Ru5Ni (P4/mmm) by r2SCAN-L (remark: doubtful: it includes the strain energy of another functional's geometry) -> formation energy per atom 0.14 eV per atom
InGaAl2Sb4 (P-4m2), at 3 GPa by r²SCAN -> lowest ω_opt(Γ) (< 0 if imaginary) 41.48 cm⁻¹, mean κ_lat (T = 300 K) 17.64 W m-1 K-1, lattice thermal conductivity κ⊥ (normal to c) at 300 K 19.32 W m-1 K-1, c-axis component of the lattice thermal conductivity tensor at 300 K 14.27 W m-1 K-1, orientation-averaged phonon thermal conductivity at 300 K for isotopically pure material 17.83 W m-1 K-1
Al5N2PSbAs (Cm) by GGA-PBEsol (remark: doubtful: the cells may differ in a second way, such as a distortion that only some of them made, so their differences needn't come from the stated change; without LO-TO splitting) -> highest-frequency Γ mode without LO–TO splitting 655 cm⁻¹
Ge2PtS6 (C2/m) by HSE -> calculated VBM–CBM gap 1.49 eV
indium monoxide (InO) (I4/mmm) by M06-HF -> calculated VBM–CBM gap 7.73 eV
In2AlP2As (Cm), at 2 GPa by r²SCAN (remark: without LO-TO splitting) -> highest-frequency Γ mode without LO–TO splitting 420 cm⁻¹
V4WRu (Cmmm) by AM05 -> N(E) within ~0.2 eV of EF 0.505 states/eV per atom
CaPtIn2 (Cmcm) by SG4 -> formation energy per atom -0.69 eV per atom
MgAsSe3 (R-3) by MACE-MPA-0+D3(BJ) (machine-learned potential) -> formation energy per atom -0.53 eV per atom
Ba (Cmcm) by HSE -> lowest ω_opt(Γ) (< 0 if imaginary) 22.94 cm⁻¹
Sc2IrCu (Fm-3m), +0.8% biaxial strain in the (110) plane by HSE -> cell volume per atom 17.0 Å³ per atom
Ag2TeI4 (I4/m), -0.8% biaxial strain in the (100) plane by GGA-PBEsol -> lowest ω_opt(Γ) (< 0 if imaginary) 34.74 cm⁻¹
TiAuZn (P63/mmc) by GGA-PBEsol -> calculated VBM–CBM gap 0.00 eV
Ti2Ru2C3 (C2/m) by r²SCAN -> density 7.005 g/cc, average nearest-neighbour interatomic distance 2.058 Å, unit cell dimension a 10.04 Å, cell parameter along the b axis 3.105 Å, lattice constant c 5.251 Å, lattice angle β of the conventional cell 104.7 °
Y2CuAgSn (Pm) by r²SCAN -> cell volume per atom 22.5 Å³ per atom
K2NiF2Br2 (C2/m) by GGA-PBEsol -> θD^el 220.3 K